Calculated properties

1. CH2* → CH* + H* on Mo(321): harmonic transition-state theory on r2SCAN+rVV10//rev-vdW-DF2 (remark: the same calculation in rev-vdW-DF2 missed its lab check on barriers) log10 kf(200 °C) in s⁻¹ 9.5, log10 kf(300 °C) in s⁻¹ 10.1, log10 kf(400 °C) in s⁻¹ 10.5, log10 of the backward rate constant in site⁻¹ s⁻¹ at 300 °C and unit coverages 3.4
2. the reaction CH2CC* → CH2* + C2* on Si-terminated C49-TiSi2(021) (axes a < c < b): harmonic transition-state theory on optB88-vdW//rev-vdW-DF2 (remark: the same calculation in rev-vdW-DF2 missed its lab check on barriers) log10 kf(200 °C) in s⁻¹ 0.7, log10 kf(300 °C) in s⁻¹ 2.8, log10 kf(400 °C) in s⁻¹ 4.2, log10 of the backward rate constant in site⁻¹ s⁻¹ at 300 °C and unit coverages 5.5